* Hf$_2$PdCu (P4/mmm): HISS density of states within about 0.2 eV of the Fermi level 0.623 states/eV per atom, mean Fermi velocity 3.924 10⁵ m/s